Computed values

crystal	space group	theory	calculated band gap [eV]
MnFe3B4	Cm	DFT-HSE06	0.0